First-principles data

Within B3LYP-D4/C-PCM with 12 explicit outer waters, aqueous [Ga(CH3S)(H2O)5]²⁺ (octahedral, singlet, ligand bound by 1 thiol S; ligand, in any protonation state: methanethiolate) is found to have a mean bond length from Ga to the ligand's thiol S of 2.315 Å, an average Ga–OH₂ bond length of 2.047 Å, a number of hydrogen bonds donated to outer-sphere water molecules of 9 and a nHB accepted from outer-shell waters of 2.